Computed values

bare Cu(100) substrate, ordered monolayer of the sulfonic acid C4H10O3S (R-SO3H → RSO3* + ½ H2, R = butyl) / BEEF-vdW on rev-vdW-DF2 geometries (remark: this kind of calculation missed its lab check) / most favourable monolayer density in terms of energy per molecule (of 3.94, 4.51 and 5.26) 3.94 molecules/nm²
hydroxylated rutile SnO2(110), with 4.7 terminal OH and 4.7 bridging OH per nm², ordered monolayer of the silanetriol C10H7F17O3Si (O-H* + R-Si(OH)3 → O-Si(OH)2R* + H2O, R = 1H,1H,2H,2H-perfluorodecyl) / r2SCAN+rVV10 on rev-vdW-DF2 geometries (remark: this kind of calculation missed its lab check; sensitive to the slab's thickness; the silanes aren't cross-linked) / preferred areal density based on per-molecule energy (2.33 versus 3.11) 2.33 molecules/nm²
bare monoclinic ZrO2(-111), ordered monolayer of the phosphonic acid C7H9O3P (R-PO(OH)2 → RPO3H* + H*, R = benzyl, H* on a surface anion) / optB88-vdW on rev-vdW-DF2 geometries (remark: this kind of calculation missed its lab check; at one density or more, a proton has passed between the heads, so the equation gives their average form; at one density or more, protons moved, so the layer isn't quite the equation's product) / preferred areal density based on per-molecule energy (2.25 versus 4.51) 2.25 molecules/nm²
bare Al(111) substrate, ordered monolayer of the amine C6H7N (R-NH2 → RNH2*, R = phenyl) / optB88-vdW on rev-vdW-DF2 geometries (remark: this kind of calculation missed its lab check; at one density or more, not every molecule is bonded to the surface) / most favourable monolayer density in terms of energy per molecule (of 3.63, 4.15 and 4.84) 4.15 molecules/nm²
bare RuAl(110), ordered monolayer of the carboxylic acid C7H5F9O2 (R-COOH → RCOO* + ½ H2, R = 1H,1H,2H,2H-perfluorohexyl) / rev-vdW-DF2 (remark: this kind of calculation missed its lab check; r2SCAN+rVV10's magnetism here may be an artefact) / most favourable monolayer density in terms of energy per molecule (of 2.28, 2.66 and 3.19) 3.19 molecules/nm²